We ran r2SCAN+rVV10 on hydroxylated monoclinic HfO2(001), with 7.6 bridging OH per nm², after replacing 7.6 OH per nm² by F (1.05 nm² cell) and found that its mean net atomic charge (Bader) before modification, surface Hf that gains 2 added F neighbors is 2.71 e, its Q_Bader (mean, after modification) of surface Hf bonded to 2 added F is 2.74 e, its d_bb(Hf–O), mean over intact back bonds, before modification, surface Hf bonded to 2 added F is 2.134 Å and its d_bb(Hf–O), mean over intact back bonds, after modification, surface Hf bonded to 2 added F is 2.106 Å.